orthorhombic TiTa$_3$Si$_2$ in Fmm2, orthorhombic, (001) biaxial strain, ε = +1.5% | PBEsol+DMFT | largest persistent d-electron local moment in the paramagnet 0.102 μB | max. d-shell μ$_{inst}$ 1.609 μB | quasiparticle mass enhancement 1.046
tetragonal RhSi$_2$ in I4/mcm, tetragonal | PBEsol+DMFT | largest persistent d-electron local moment in the paramagnet 0.000 μB | max. d-shell μ$_{inst}$ 1.171 μB | quasiparticle mass enhancement 1.032
monoclinic AlCo$_3$Pt$_2$ in P2/m, monoclinic | PBEsol+DMFT | largest persistent d-electron local moment in the paramagnet 0.657 μB | max. d-shell μ$_{inst}$ 1.563 μB | quasiparticle mass enhancement 1.857
tetragonal Co$_2$Al$_3$RuCu$_2$ in I4mm, tetragonal | PBEsol+DMFT | largest persistent d-electron local moment in the paramagnet 0.428 μB | max. d-shell μ$_{inst}$ 1.536 μB | quasiparticle mass enhancement 1.595
tetragonal Ti$_2$TaIr in P4$_2$/mmc, tetragonal | PBEsol+DMFT | largest persistent d-electron local moment in the paramagnet 0.180 μB | max. d-shell μ$_{inst}$ 1.617 μB | quasiparticle mass enhancement 1.159
tetragonal TaNi$_2$Al in P4/mmm, tetragonal | PBEsol+DMFT | largest persistent d-electron local moment in the paramagnet 0.061 μB | max. d-shell μ$_{inst}$ 1.003 μB | quasiparticle mass enhancement 1.173
hexagonal titanium diboride, -1.5% [11$\bar{2}$0] uniaxial strain | PBEsol+DMFT | largest persistent d-electron local moment in the paramagnet 0.049 μB | max. d-shell μ$_{inst}$ 1.553 μB | quasiparticle mass enhancement 1.086
hexagonal Ti$_2$Te in P6$_3$/mmc, hexagonal | PBEsol+DMFT | largest persistent d-electron local moment in the paramagnet 0.150 μB | max. d-shell μ$_{inst}$ 1.671 μB | quasiparticle mass enhancement 1.230
trigonal Hf$_2$VS$_2$Se$_4$ in P3m1, trigonal | PBEsol+DMFT | largest persistent d-electron local moment in the paramagnet 1.149 μB | max. d-shell μ$_{inst}$ 2.014 μB | quasiparticle mass enhancement 2.072
orthorhombic NiB (nickel monoboride) in Cmcm, orthorhombic | PBEsol+DMFT | largest persistent d-electron local moment in the paramagnet 0.037 μB | max. d-shell μ$_{inst}$ 1.054 μB | quasiparticle mass enhancement 1.167
rhombohedral NaRhTe$_2$ in R$\bar{3}$m, rhombohedral | PBEsol+DMFT | largest persistent d-electron local moment in the paramagnet 0.000 μB | max. d-shell μ$_{inst}$ 1.132 μB
orthorhombic LaNb$_2$Ir$_2$ in Fmmm, orthorhombic | PBEsol+DMFT | largest persistent d-electron local moment in the paramagnet 0.073 μB | max. d-shell μ$_{inst}$ 1.723 μB | quasiparticle mass enhancement 1.050